Computed values

When Gd3Au3Sb4 in I-43d, cubic is calculated with r2SCAN+rVV10, the electrons per atom (filled shells, Gd 5d) is 2.2, the band centre from the valence band top (filled shells, Gd 5d) is -2.64 eV, the electrons per atom (filled shells, Gd 4f) is 7.1, the band centre from the valence band top (filled shells, Gd 4f) is -5.48 eV, the electrons per atom (filled shells, Au 5d) is 9.5 and the band centre from the valence band top (filled shells, Au 5d) is -5.19 eV.

We ran DFT-r2SCAN on La2Ni7Al12 in P-6, hexagonal and found that its states at the Fermi level is 0.31 per eV per atom.